ordered Cs₀.₅Li₀.₅Br₀.₇₅Cl₀.₂₅ in P4mm was studied in DFT (PBE), where its density equals 3.436 g/cc, its mean nearest-neighbour distance equals 2.798 Å, its length of lattice vector a equals 5.192 Å, its c equals 9.946 Å, its average nearest-neighbor distance for bromine atoms equals 2.659 Å and its average nearest-neighbor distance for chlorine atoms equals 2.339 Å.